First-principles data

crystal  system  functional  remark  energy of mixing from HfS2 and HfSe2 as such sheets [meV/atom]
Hf3Se5S  2D sheet  r²SCAN  doubtful: it includes the strain energy of another functional's geometry  -0.363
Hf3SeS5  2D sheet  PBEsol  doubtful: the cell and its end members may not have kept one structure  -1.299